- low-cristobalite SiO$_{2}$(101) (single-silanol coverage: 4.9 nm⁻²), band of the antisymmetric deformation of CH3 bonded to Si (6 modes per cell) at the reacting site before the step O-SiMe3* + MoO2Cl2 → O-MoO2Cl* + SiMe3Cl (earlier: SiMe3(NMe2) binds at O-H and loses NMe2 as HNMe2), 1.6 nm² cell: PBEsol (remark: not checked against measurements) IR intensity per cell with the field normal to the surface 11 km/mol